Ga3Ni2 (space group P-3m1), (0001)-plane biaxial strain: +2%, cell clamped out of plane
functional: GGA-PBEsol
ρλ product along [001]: 18.27 10⁻¹⁶ Ω m²
average in-plane stress (tensile positive): 5.853 GPa

AlB2-type HfB2, under uniaxial strain of -2.4% in the [0001] direction
functional: r²SCAN
ρλ product along [001]: 25.15 10⁻¹⁶ Ω m²
ΔE vs. the undeformed cell: 7.731 meV/atom
uniaxial stress (tension positive): -10.31 GPa

AlB2-type TiB2 (space group P6/mmm)
functional: r²SCAN
ρλ product along [001]: 26.50 10⁻¹⁶ Ω m²

GaRuLa (space group P4/nmm), fixed LaRuSi cell
functional: r²SCAN
ρλ product along [001]: 27.79 10⁻¹⁶ Ω m²

Hf2TaC3 (space group P-3m1), fixed TaNb2C3 cell
functional: GGA-PBEsol
ρλ product along [001]: 11.60 10⁻¹⁶ Ω m²

Pd2CaSi2 (space group I4/mmm)
functional: r²SCAN
ρλ product along [001]: 11.52 10⁻¹⁶ Ω m²

Pt2In3 (space group P-3m1)
functional: GGA-PBEsol
ρλ product along [001]: 28.02 10⁻¹⁶ Ω m²

α′-InAg3 (space group Pm-3m), (001)-plane biaxial strain: -1.5%, cell clamped out of plane
functional: GGA-PBEsol
ρλ product along [001]: 9.165 10⁻¹⁶ Ω m²
average in-plane stress (tensile positive): -3.313 GPa

D022 Ga3Ta, (001)-plane biaxial strain: +2.4%, cell clamped out of plane
functional: GGA-PBEsol
ρλ product along [001]: 30.81 10⁻¹⁶ Ω m²
ΔE vs. the undeformed cell: 18.83 meV/atom
average in-plane stress (tensile positive): 7.527 GPa

hcp Mg (space group P6_3/mmc)
functional: WC
ρλ product along [001]: 8.915 10⁻¹⁶ Ω m²

Hf2Ge (space group I4/mcm), biaxially strained by -0.75% in the (001) plane
functional: GGA-PBEsol
ρλ product along [001]: 10.03 10⁻¹⁶ Ω m²
ΔE vs. the undeformed cell: 2.034 meV/atom
average in-plane stress (tensile positive): -2.339 GPa

Si2N (space group P4_2/mnm)
functional: GGA-PBEsol
ρλ product along [001]: 10.77 10⁻¹⁶ Ω m²

Mo2N (space group P42/mnm), on the lattice of Ti2N
functional: r²SCAN
ρλ product along [001]: 7.083 10⁻¹⁶ Ω m²

hcp Y
functional: GGA-PBEsol
ρλ product along [001]: 6.139 10⁻¹⁶ Ω m²

Al2Cu (space group P-3m1), fixed NiAl2 cell
functional: r²SCAN
ρλ product along [001]: 13.69 10⁻¹⁶ Ω m²

cubic ReO3 (space group Pm-3m), biaxially strained by -1.2% in the (001) plane
functional: GGA-PBEsol
ρλ product along [001]: 12.98 10⁻¹⁶ Ω m²
ΔE vs. the undeformed cell: 8.721 meV/atom
average in-plane stress (tensile positive): -9.201 GPa

LaAl2Ge2 (space group P-3m1), -1% uniaxial strain along [0001]
functional: GGA-PBEsol
ρλ product along [001]: 63.30 10⁻¹⁶ Ω m²
ΔE vs. the undeformed cell: 0.501 meV/atom
uniaxial stress (tension positive): -0.869 GPa

breithauptite (NiSb) (space group P6_3/mmc), at p = 5 GPa
functional: GGA-PBEsol
ρλ product along [001]: 10.39 10⁻¹⁶ Ω m²

Mg2Ni3B (space group R-3m), on the lattice of Mg2Ni3P
functional: GGA-PBEsol
ρλ product along [001]: 8.441 10⁻¹⁶ Ω m²

ScZrN2 (space group P4/mmm), periodic 1/1 multilayer
functional: GGA-PBEsol
ρλ product along [001]: 10.86 10⁻¹⁶ Ω m²

TiTa2CN2 (space group P-6m2)
functional: r²SCAN
ρλ product along [001]: 13.99 10⁻¹⁶ Ω m²

Co2LaB2 (space group I4/mmm)
functional: GGA-PBEsol
ρλ product along [001]: 10.78 10⁻¹⁶ Ω m²

NiAs-type SnCu (space group P63/mmc)
functional: r²SCAN
ρλ product along [001]: 8.794 10⁻¹⁶ Ω m²

TiHf2N3 (space group P-3m1)
functional: r²SCAN
ρλ product along [001]: 9.414 10⁻¹⁶ Ω m²